First-principles data

[r²SCAN] Li₂CuTaS₄ (space group P-42m): net spin moment = 0.0 μB per atom
[r²SCAN] Pd7Te3 (space group C2/m): ratio of the two largest principal plasma energies (smaller/larger) = 0.90, flat-surface absorptance averaged over the solar spectrum = 38 %, daylight transmittance at a film thickness of 10 nm = 27 %, Q_LSP (−ε′/ε″) at 633 nm = 0.29, reflectance R at λ = 633 nm = 59 %, ΔR between polarizations at 633 nm = 8 points
[Boltzmann equation in r²SCAN] CeCmO₄ (space group P4/nmm) (remark: without scattering by electrons or spins): ratio of κ_L in the most conductive direction to that in the least conductive at 300 K (Boltzmann transport, r²SCAN) = 1.28, worst-direction phonon thermal conductivity k_ph at 300 K (Boltzmann transport, r2SCAN) = 8.40 W/mK, average κ_L (r2SCAN, 300 K) = 10.0 W/mK
[HSE06+D3] Bi₂Sn₂TeS₄ (space group P-3m1): enthalpy of formation = -0.4 eV atom⁻¹
[r²SCAN] K₂MgSb (space group Cmcm): ratio of the two largest principal plasma energies (smaller/larger) = 0.88, flat-surface absorptance averaged over the solar spectrum = 72 %, daylight transmittance at a film thickness of 200 nm = 0.00 %, Q_LSP (−ε′/ε″) at 555 nm = 0.00, reflectance R at λ = 555 nm = 33 %, ΔR between polarizations at 555 nm = 9 points
[r²SCAN] Rb₁₂WO₆ (space group R-3): mass density = 2.59 g/cc, decomposition energy (negative if stable) = 59 meV atom⁻¹, cohesive energy per atom = 3.00 eV atom⁻¹, N(E_F) = 0.35 per eV per atom
[r²SCAN+U] (0001) KMn₂FeO₆ surface (space group P-31m): E_surf = 0.3 J/m²
[r²SCAN+U] CrVO₄ (space group Pnc2): theoretical E_P at the smallest direct gap = 0.10 eV, theoretical absorption onset relative to the band gap = 0.28 eV, birefringence at 589 nm = 0.579, n(589 nm) = 3.13
[r²SCAN] BiInO₃ (space group R3c): K_0 = 88 GPa
[r²SCAN+U] Fe₂TiO₅ (space group P-1): shear modulus of elasticity = 81 GPa, elastic modulus (E) = 213 GPa
[HSE06+D3] MgAl₂Te₄ (space group I4/m): net spin moment = 0.0 μB per atom
[r²SCAN] BiAlS3 (space group Pnma): theoretical E_g = 2.0 eV
[r²SCAN] Zr2Ru3SiTe (space group R3m): mass density = 8.77 g/cc, cohesive energy per atom = 5.89 eV atom⁻¹
[r²SCAN] ThPtSi3 (space group I4mm), (100) surface: workfunction = 3.9 eV
[r²SCAN] Zr₂Mo₃Al (space group P6₃/mmc): net spin moment = 0.0 μB per atom
[HSE06] SrRu2O6 (space group P-31m): cutoff MFP giving half of the total lattice thermal conductivity at 300 K by the BTE with the HSE06 hybrid functional = 25.5 nm, relative contribution of four-phonon processes to the scattering of heat-carrying modes at 300 K, from the Boltzmann transport equation with HSE06 = 6.6 %
[r²SCAN] MnIn (space group P4/mmm): K_0 = 75 GPa
[r²SCAN] Sr2IrTeO6 (space group C2/m): mass density = 7.42 g/cc, decomposition energy (negative if stable) = 201 meV atom⁻¹, cohesive energy per atom = 4.81 eV atom⁻¹, N(E_F) = 0.22 per eV per atom
[r²SCAN] Cs2NaP3O6S3 (space group P213): mass density = 3.00 g/cc, decomposition energy (negative if stable) = 60 meV atom⁻¹, cohesive energy per atom = 4.41 eV atom⁻¹
[HSE06] CsNbMoTe₄ (space group Pbcm): theoretical E_g = 1.2 eV
[AMSET without the carriers' screening of phonons (r²SCAN's bands fitted to HSE06's, with spin-orbit coupling)] MgPo (space group P6₃/mmc), temperature: 900, bands: hse06, carriers: electrons, doping: 19: Seebeck coefficient calculated with AMSET at 900 K and an electron concentration of 10¹⁹ cm⁻³ = -176 μV/K, AMSET-calculated power factor (PF) at 900 K, maximised over electron concentration = 17.9 μW/(cm K²), n-type PF_max at 900 K (AMSET, best axis) = 20.2 μW/(cm K²), AMSET peak σS² along the most favourable axis divided by σS² along the least favourable axis at equal n-type doping and 900 K = 1.2, peak n-type ZT at 900 K with an assumed lattice thermal conductivity = 0.60
[HSE06] CuAuAs2Te2 (space group P21/c): theoretical minimum vertical gap between the valence and conduction bands = 0.86 eV
[r²SCANh] Lu₂Ge₂O₇ (space group C2/m): enthalpy of formation = -2.8 eV atom⁻¹
[r²SCAN] (210) double perovskite Ba₂ScTaO₆ surface: E_surf = 1.4 J/m²